According to rigid-ion Morse (force field), fluorite-type O₂Si has a ΔE relative to P212121 of 1149 meV/atom.
At the PET-OMat-S (machine-learned potential) level, CsSb [F-43m, No. 216] shows a ΔE relative to P212121 of 902.1 meV/atom.
At the PET-OMat-S (machine-learned potential) level, NaAs [F-43m] shows a ΔE relative to P212121 of 982.7 meV/atom.
According to SCAN, TeO2 [P42/mnm] (remark: doubtful: it includes the strain energy of another functional's geometry) has a ΔE relative to P212121 of 271.6 meV/atom.